Simulation summary

- TaWMo [I4mm], (110) surface, 11.2 Å film: EAM (force field) surface energy 2.23 J/m²
- CaFCl [#194], (11-20)-oriented surface, 3.9 Å thick film: SevenNet-0 (machine-learned potential) surface energy 0.37 J/m²
- barium monosilicide (BaSi) [#63], (100)-oriented surface, 5.0 Å thick film: SevenNet-0 (machine-learned potential) surface energy 0.36 J/m²
- ordered Hf0.5Ti0.5Si2 [#22], (110)-oriented surface, 8.4 Å thick film: PET-MAD-S 1.6 (machine-learned potential) surface energy 2.29 J/m²